Compound  Symmetry  System  Theory  DOS within ~0.2 eV of EF [states/eV per atom]
Re2IrNi3Ga2  P-4m2  on the lattice of Mn2IrNi3Ga2  r²SCAN  1.006
Nb2Zr2CN3  R-3m  -  rev-vdW-DF2  0.361